{"compound": "HfGe5N4O6", "space_group": "Cm", "method": "HSE06", "remark": "doubtful: it includes the strain energy of another functional's geometry", "energy of mixing from Hf3N2O3 and Ge3N2O3 in the Cmcm structure [meV/atom]": 75.24}
{"compound": "Hf3Ge3N4O6", "space_group": "Amm2", "method": "PBE", "remark": "doubtful: it includes the strain energy of another functional's geometry", "energy of mixing from Hf3N2O3 and Ge3N2O3 in the Cmcm structure [meV/atom]": 90.79}